First-principles data

Compound, Space group, Case, Theory, Remark, Highest optical phonon frequency at Γ [cm-1]
BiAuK2, Cmcm, -, PET-OMAD-S (machine-learned potential), without LO-TO splitting, 154
WRhCu4, F-43m, -, DFT-PBEsol, without LO-TO splitting, 421
InSnAg4, P4/mmm, -, PET-OMat-S (machine-learned potential), without LO-TO splitting, 129
BeCN2, I-4m2, -1% uniaxial strain along [001], DFT-r2SCAN, without LO-TO splitting, 2195
RbGeP, R3m, -, PET-OMAD-S (machine-learned potential), without LO-TO splitting, 336
Ba2Cs2AsSb, P4mm, -, DFT-PBEsol, without LO-TO splitting, 117
GaAuY, P63/mmc, -, DFT-PBEsol, without LO-TO splitting, 205
AlSc2N3, C2/m, sheared by +1.5% between the [010] and [100] axes, PET-MAD-S 1.6 (machine-learned potential), without LO-TO splitting, 762
In4NP3, R3m, +3% biaxial strain in the (0001) plane, DFT-r2SCAN, without LO-TO splitting, 501
KLuTe2, R-3m, -, PET-OMAD-S+D3(BJ) (machine-learned potential), without LO-TO splitting, 180
CuAgCl2, P-4m2, -, DFT-r2SCAN, without LO-TO splitting, 233
TlK2PBr6, R-3, -, DFT-r2SCAN, without LO-TO splitting, 226